{"compound": "K2ClBr", "space_group": "R-3m", "method": "GW (G0W0@PBE)", "theoretical energy band gap [eV]": 7.53}
{"compound": "In3NPSb", "space_group": "P3m1", "method": "PBEsol", "atomic volume [Å³ per atom]": 24.9}